Simulation summary

At the r2SCAN+U level, CoHfF6 (space group R-3) shows a shear modulus of elasticity of 22.3 GPa and an E-modulus of 42 GPa.

According to r2SCAN+rVV10, cubic Pa$_3$Ir$_3$Sb$_4$ (space group I-43d) has a shear modulus of elasticity of 70 GPa and an E-modulus of 182 GPa.

At the r2SCAN+rVV10 level, orthorhombic TlAuThTe$_3$ (space group Cmcm) shows a shear modulus of elasticity of 14 GPa and an E-modulus of 36 GPa.

According to DFT (r2SCAN), cubic LiBeSb (space group F-43m) has a shear modulus of elasticity of 55 GPa and an E-modulus of 125 GPa.

According to DFT (r2SCAN), orthorhombic ScPtAl (space group Pnma) has a shear modulus of elasticity of 37 GPa and an E-modulus of 101 GPa.

At the DFT (r2SCAN) level, orthorhombic CsAlGeSi$_4$ (space group Ama2) shows a shear modulus of elasticity of 37 GPa and an E-modulus of 94 GPa.

According to DFT (r2SCAN), trigonal FeBe$_5$ (space group P-3m1) has a shear modulus of elasticity of 136.8 GPa and an E-modulus of 305 GPa.

At the r2SCAN+U level, spessartine (Mn$_3$Al$_2$Si$_3$O$_{12}$) shows a shear modulus of elasticity of 95 GPa and an E-modulus of 242 GPa. Measurements on it find a shear modulus of 96.3 GPa (spessartite, garnet, single crystal, 298 K, 95 mol% spessartite).

At the DFT (r2SCAN) level, orthorhombic TaCoNi (space group Imma) (no spin) shows a shear modulus of elasticity of 129 GPa and an E-modulus of 331 GPa.

At the DFT (r2SCAN) level, cubic diamond (C) shows a shear modulus of elasticity of 548 GPa and an E-modulus of 1171 GPa. Experiment gives it a shear modulus of 536 GPa (diamond, treated as isotropic solid) and a Young's modulus of 1200 GPa (diamond, approximate value).

At the r2SCAN+rVV10 level, monoclinic TlMnCrO$_4$ (space group P2$_1$/m) shows a shear modulus of elasticity of 34 GPa and an E-modulus of 89 GPa.

According to DFT-PBE, NiRu3Os2Ir2 (space group Cmmm) has a shear modulus of elasticity of 195 GPa and an E-modulus of 487 GPa.

At the DFT (r2SCAN) level, monoclinic PtMoO$_4$ (space group C2/c) shows a shear modulus of elasticity of 44 GPa and an E-modulus of 110 GPa.

According to DFT (r2SCAN), KBa2Zn2N3 (space group I4/mmm) has a shear modulus of elasticity of 22 GPa and an E-modulus of 57 GPa.

According to DFT (r2SCAN), triclinic Sc$_2$Hf$_5$O$_{13}$ (space group P1) has a shear modulus of elasticity of 91 GPa.

At the DFT (r2SCAN) level, CaWO4 (space group Cmcm) shows a shear modulus of elasticity of 24 GPa and an E-modulus of 60 GPa. When CaWO4 (I41/a) is measured, the Young's modulus is 96 GPa. When CaWO4 (scheelite, I41/a) is measured, the shear modulus is 37.4 GPa (single crystal, 298 K, isotropic average).